Calculated properties

The band of the bend of SiH bonded to Ge and two Si (mixed with the bend of SiH bonded to three Si; the higher in wavenumber of 2 such; one mode per cell) at the reacting site after the step SiH2* → SiH* + H* (bridging neighbouring atoms of two dimers in one row (Si and Ge)) on slab of Si(001) with an otherwise unterminated 2×1 surface (supercell cross-section 2.4 nm²) was studied in PBEsol (remark: not checked against measurements; the product may have lower forms), where its IR intensity per cell from the dynamic dipole normal to the surface equals 0.1 km/mol. The band of the O-H stretch of OH bonded to Si (3 modes per cell) at the reacting site before the step O-H* + Hf(OMe)4 → O-Hf(OMe)3* + MeOH on α-cristobalite SiO2(101) with 4.9 single silanols per nm² (1.6 nm² cell) was studied in PBEsol (remark: not checked against measurements; rough, from few k-points), where its total in-plane IR intensity per cell (both components added) equals 1200 km/mol.